With DD-PBE0, we obtain for GeS2 (Pna21) a calculated band-gap energy of 3.69 eV. Measurements on GeS2 (phase not stated) find a band gap of 3.4 eV. Calculations on O7 Sb4 (P1̄) (lattice fixed to that of Bi₄O₇) with DFT-PBEsol yield a calculated band-gap energy of 1.89 eV. With r2SCANh, we obtain for Cu1 Ga3 P2 Te2 (P4̄m2) (lattice fixed to that of CuGa₃P₂Se₂) a calculated band-gap energy of 1.04 eV. With hybrid DFT (HSE06), we obtain for TiGeN2O (Cc) a calculated band-gap energy of 3.99 eV.